Formula	Symmetry	Case	Functional	Electron effective mass m* [m_e]
Al1 In1 O6 W1	P-31c, #163	+2.4% biaxial strain in the (11-20) plane	GGA-PBEsol	0.87